When orthorhombic B2HfRe in Amm2 is calculated with WC, the density of states within about 0.2 eV of the Fermi level is 0.435 states/eV per atom and the mean Fermi velocity is 4.335 10⁵ m/s. When trigonal Al3PSb2 in P3m1 (at 1.5 GPa) is calculated with HSE, the theoretical band gap is 1.1 eV. We ran WC on Ca4SeTe3 in Cmmm (remark: without LO-TO splitting) and found that its top optical phonon is 240 cm⁻¹. When monoclinic BS3Y in C2/m (+0.75% biaxial strain in the (001) plane) is calculated with r2SCAN+D3(BJ)-ATM, the energy relative to the unstrained cell is 0.891 meV/atom and the mean in-plane stress, positive in tension is 1.059 GPa. When tetragonal BeNaSb in P4/nmm is calculated with PET-OMat-S+D3(BJ) (machine-learned potential), the shear modulus (Hill average) is 20.90 GPa, the Young's modulus (Hill average) is 53.91 GPa, the elastic constant C11 is 89.83 GPa, the elastic constant C12 is 21.93 GPa, the elastic constant C13 is 25.05 GPa and the elastic constant C33 is 64.79 GPa. We ran TM on tetragonal GeTa in I41md and found that its energy of formation is -0.1 eV per atom. We ran r²SCAN on tetragonal BaMn2Sn2 in I4/mmm and found that its volume is 27 Å³ per atom. We ran SCAN on tetragonal AlAsPTl in P-4m2 (remark: doubtful: it includes the strain energy of another functional's geometry) and found that its energy of formation is -0.2 eV per atom. When tetragonal CuScTi in P4/nmm is calculated with r²SCAN, the volume is 17 Å³ per atom. When orthorhombic C4TaZr3 in Cmmm is calculated with HSE, the density of states within about 0.2 eV of the Fermi level is 0.156 states/eV per atom. We ran optB88-vdW on monoclinic Rh10ScZr in C2/m (-1.5% uniaxial strain along [100]) and found that its theoretical band gap is 0.0 eV. When orthorhombic AgCaCu in Imma is calculated with r²SCAN, the density is 5.983 g/cm³, the mean distance to the nearest neighbour is 2.857 Å, the lattice constant a is 5.375 Å, the lattice constant b is 5.677 Å, the lattice constant c is 7.695 Å and the mean distance from the Cu site to its 6 nearest neighbours is 2.724 Å.